{"compound": "copper dialuminide (CuAl2)", "space_group": "I4/mcm", "system": "randomly placed interstitial H atoms, 6.2 per 100 lattice sites, atoms at rest, averaged over directions", "method": "r2SCAN + Kubo-Greenwood on PBEsol geometries", "remark": "not checked against measurements", "ρ0 [micro-ohm cm]": 13.0, "specific residual resistivity of the defects ρ0/c [μΩ cm per % of sites]": 2.1}
{"compound": "tantalum mononitride (TaN)", "space_group": "P-6m2", "system": "randomly placed Al atoms on Ta sites, 11.8 per 100 lattice sites, or 24% of the Ta sites, atoms at rest, averaged over directions", "method": "r2SCAN + Kubo-Greenwood on PBEsol geometries", "remark": "not checked against measurements; unreliable and perhaps mostly an artifact, as the method gives even the perfect crystal a sizable resistivity; the host has few or slow carriers, so it may be off severalfold", "ρ0 [micro-ohm cm]": 447, "specific residual resistivity of the defects ρ0/c [μΩ cm per % of sites]": 38}
{"compound": "non-crystalline Ru80C20", "system": "melt-quenched, atoms at rest", "method": "r2SCAN + Kubo-Greenwood on PBEsol geometries", "remark": "this method missed its lab check on glasses; not fully relaxed; a learned potential made the glass", "zero-temperature resistivity [micro-ohm cm]": 98.2}
{"compound": "Al-Ir compound Al3Ir", "space_group": "P6_3/mmc", "system": "randomly placed Ir vacancies, 6.2 per 100 lattice sites, or 25% of the Ir sites, atoms at rest, averaged over directions", "method": "r2SCAN + Kubo-Greenwood on PBEsol geometries", "remark": "not checked against measurements; the perfect host distorts too; many defects may have changed form on relaxing", "ρ0 [micro-ohm cm]": 185, "specific residual resistivity of the defects ρ0/c [μΩ cm per % of sites]": 30}
{"compound": "non-crystalline Mo30Si45N25", "system": "melt-quenched, atoms at rest", "method": "PBEsol + Kubo-Greenwood", "remark": "the same calculation in r2SCAN missed its lab check on glasses; the true value may be far higher, owing to localization; such Si-rich glasses come out far too low; a learned potential made the glass", "zero-temperature resistivity [micro-ohm cm]": 436}
{"compound": "TaC", "space_group": "Fm-3m", "system": "randomly placed C vacancies, 2.9 per 100 lattice sites, or 6% of the C sites, atoms at rest, averaged over directions", "method": "PBEsol + Kubo-Greenwood", "remark": "not checked against measurements", "ρ0 [micro-ohm cm]": 43.0, "specific residual resistivity of the defects ρ0/c [μΩ cm per % of sites]": 15}
{"compound": "titanium (Ti)", "space_group": "P6_3/mmc", "system": "randomly placed interstitial O atoms, 6.2 per 100 lattice sites, atoms at rest, averaged over directions", "method": "r2SCAN + Kubo-Greenwood on PBEsol geometries", "remark": "not checked against measurements; the extrapolation to zero broadening is over 20% unsure", "ρ0 [micro-ohm cm]": 57.5, "specific residual resistivity of the defects ρ0/c [μΩ cm per % of sites]": 9.2}
{"compound": "niobium disilicide (NbSi2)", "space_group": "P6_222", "system": "randomly placed Si vacancies, 12.2 per 100 lattice sites, or 18% of the Si sites, atoms at rest, averaged over directions", "method": "r2SCAN + Kubo-Greenwood on PBEsol geometries", "remark": "not checked against measurements; many defects may have changed form on relaxing; not fully relaxed", "ρ0 [micro-ohm cm]": 202, "specific residual resistivity of the defects ρ0/c [μΩ cm per % of sites]": 17}
{"compound": "zirconium mononitride (ZrN)", "space_group": "Fm-3m", "system": "randomly placed Cl atoms on N sites, 5.8 per 100 lattice sites, or 12% of the N sites, atoms at rest, averaged over directions", "method": "LDA + Kubo-Greenwood on PBEsol geometries", "remark": "not checked against measurements", "ρ0 [micro-ohm cm]": 33.9, "specific residual resistivity of the defects ρ0/c [μΩ cm per % of sites]": 5.9}
{"compound": "Ir", "space_group": "Fm-3m", "system": "randomly placed interstitial B atoms, 5.8 per 100 lattice sites, atoms at rest, averaged over directions", "method": "LDA + Kubo-Greenwood on PBEsol geometries", "remark": "not checked against measurements; spin-orbit coupling, which is left out, would probably raise it", "ρ0 [micro-ohm cm]": 10.5, "specific residual resistivity of the defects ρ0/c [μΩ cm per % of sites]": 1.8}
{"compound": "HfN", "space_group": "Fm-3m", "system": "randomly placed Hf vacancies, 2.9 per 100 lattice sites, or 6% of the Hf sites, atoms at rest, averaged over directions", "method": "PBEsol + Kubo-Greenwood", "remark": "not checked against measurements", "ρ0 [micro-ohm cm]": 15.2, "specific residual resistivity of the defects ρ0/c [μΩ cm per % of sites]": 5.3}
{"compound": "nickel disilicide (NiSi2)", "space_group": "Fm-3m", "system": "randomly placed P atoms on Si sites, 2.9 per 100 lattice sites, or 4% of the Si sites, atoms at rest, averaged over directions", "method": "LDA + Kubo-Greenwood on PBEsol geometries", "remark": "not checked against measurements", "ρ0 [micro-ohm cm]": 14.9, "specific residual resistivity of the defects ρ0/c [μΩ cm per % of sites]": 5.1}